Computed values

* Pb$_{3}$Nb$_{2}$O$_{8}$ (C2): DFT (r2SCAN) mean distance from the Nb site to its 4 nearest neighbours 1.859 Å